Computed values

compound & symmetry & functional & V/N [Å3/atom] \\
\hline
Cu$_2$VO$_5$ & P2$_1$/c & r²SCAN & 10.9 \\
GeS4 & I-4c2 & r2SCAN+rVV10 & 25.3 \\